Calculated properties

amorphous form of InGaZnO4, O atom (neighbours Ga at 1.89 Å (which has 4 O), Zn at 1.98 Å (4 O), Zn at 2.15 Å (5 O); H at 2.23 Å; 2.23 Å from the defect) with the most spin in its sphere at interstitial H (charge 0; as H on metal; nearest metals Zn at 1.7 Å, Ga at 2.2 Å, Zn at 2.8 Å, Ga at 2.8 Å and Ga at 3.0 Å) by r2SCAN (remark: a learned potential made the glass; this form is never the stable one in HSE06) => ¹⁷O isotropic hyperfine coupling constant -52.0 MHz, principal value of A(¹⁷O) with the smallest magnitude -9.0 MHz, principal value of A(¹⁷O) with the second-largest magnitude -9.0 MHz, largest-magnitude principal value of the ¹⁷O hyperfine tensor -139 MHz